A Co_i center in monoclinic HfO2 in P2_1/c was studied in r²SCAN with HSE06 band edges (remark: a lower state may be missing; less sure for a partly filled d or f shell; a charge may not be stable; an unsure finite-size correction; the carriers may be the host's own; the host's gap may be too narrow), where its transition level above valence band (+4/+3) equals 0.08 eV and its transition level below conduction band (+4/+3) equals 5.60 eV.
A C_O center in monoclinic ZrO2 (at the 4e position, surrounded by 3 zirconium and 1 oxygen atoms averaging 2.21 Å away) was studied in HSE06 (remark: the host's gap may be too narrow), where its transition level above valence band (+4/+3) equals 2.62 eV, its transition level below conduction band (+4/+3) equals 2.65 eV, its transition level above valence band (-1/-2) equals 3.34 eV and its transition level below conduction band (-1/-2) equals 1.93 eV.